Task: estimate the r²SCAN+rVV10 result for InGa<sub>4</sub>As<sub>5</sub> in P2<sub>1</sub>, monoclinic.
Answer: D<sub>calc</sub> 5.43 g/cm^3, energy relative to the most stable decomposition products 17 meV per atom and crystal binding energy relative to isolated atoms 3.42 eV/atom